First-principles data

Sc4GePTe2 (P2/m)
functional: r²SCAN
mean Bader charge (Sc): 1.62 e
mean Bader charge (Ge): -1.95 e
mean Bader charge (P): -1.92 e
mean Bader charge (Te): -1.31 e

hexagonal Pr₂Co₂I (P6₃/mmc, no. 194)
functional: r²SCAN+rVV10
site moments without 4f moments (Pr): -0.11 μB
site moments without 4f moments (Co): 1.71 μB